[Au(C5H7O2)(OH)(H2O)2]+ in water, square planar, singlet, ligand bound by 1 C; ligand, in any protonation state: acetylacetonate | B3LYP-D4/C-PCM with no outer waters | bond length from Au to the ligand's C 2.071 Å | bond length from Au to hydroxide 1.959 Å | shortest bond length from Au to water 2.073 Å | longest bond length from Au to water 2.184 Å